Computed values

NaCr3O8 [C2/m, #12] (at 300 K) was studied in r²SCAN+U, where its median group speed of heat-carrying modes in the direction of poorest heat conduction equals 1.4 km s⁻¹ and its median lifetime of heat-carrying phonons along the direction of lowest thermal conductivity equals 2.3 ps.
Within r2SCAN, Hf2N2S [Immm, #71] (at 300 K) is found to have a median group velocity of heat-carrying phonons along the direction of highest thermal conductivity of 2.3 km s⁻¹ and a median τ of heat-carrying phonons along the κ_max direction of 21 ps.
Within r2SCAN, BaPtTeO6 [P312, #149] (at 600 K) is found to have a median group velocity of heat-carrying phonons along the direction of highest thermal conductivity of 2.0 km s⁻¹ and a median τ of heat-carrying phonons along the κ_max direction of 5.5 ps.
Na2Cu2ZrS4 [C2/m, #12] (at 300 K) was studied in r2SCAN, where its median group velocity of heat-carrying phonons along the direction of highest thermal conductivity equals 2.2 km s⁻¹ and its median τ of heat-carrying phonons along the κ_max direction equals 3.2 ps.